Computed values

We ran r2SCAN on TaWS3Se (Pm) (remark: doubtful: it includes the strain energy of another functional's geometry) and found that its formation enthalpy is -1.0 eV/atom.
We ran SG4 on BaZn2GeSi (I4mm) and found that its mean density of states in a window of roughly ±0.4 eV centred on EF is 0.195 states/eV per atom.
We ran r2SCAN on a neutral O vacancy (3-fold site) in Ca5Bi3O12 (P-62m) (40 atoms/cell) and found that its mean radial shift ⟨Δr⟩ of the defect's first neighbours (negative if inward) is -0.078 Å and its maximum change in position of a host atom is 0.218 Å.
We ran HSE06 on neutral interstitial Ba in BaPt2Ga2 (I4/mmm) (25 atoms/cell) and found that its mean density of states in a window of roughly ±0.4 eV centred on EF is 0.361 states/eV per atom.
When the (100) Fe2Pt2Ni5 surface (C2/m) (12.0 Å thick film) is calculated with HSE06, the net spin moment is 1.3 μ_B/atom.
We ran PBEsol on PbCdOCl2 (P21/c) (remark: doubtful) and found that its mh* (harmonic average over directions) is 6.675 m_e.
When La3TiPd12 (P4/mmm) is calculated with WC, the mean density of states in a window of roughly ±0.4 eV centred on EF is 0.306 states/eV per atom.
We ran TASK on a neutral N vacancy (3-fold site) in RbLaSiC4N8 (I-4) (30 atoms/cell) and found that its total spin moment per cell is 1 μB and its maximum local spin moment is 0.310 μB.
When a neutral Y vacancy in YRuZn4 (F-43m) (24-atom cell) is calculated with SOGGA11, the mean density of states in a window of roughly ±0.4 eV centred on EF is 0.799 states/eV per atom.
We ran LDA on a neutral O vacancy (next to 1 Mg, 2 Sn and 1 Zn) in MgZnSnO4 (Imma) (28-atom cell, μi = μi(pure element)) (remark: doubtful: it includes the strain energy of another functional's geometry) and found that its E_form is 4.9 eV.
When the (110) MgCu5 surface (C2/m) (10.0 Å thick film) is calculated with WC (remark: doubtful: it includes the strain energy of another functional's geometry), the γ_surf is 1.9 J/m2.
We ran PBEsol on the (001) Y5SnS4 surface (I4/m) (11.2 Å thick film) and found that its work function Φ is 3.1 eV.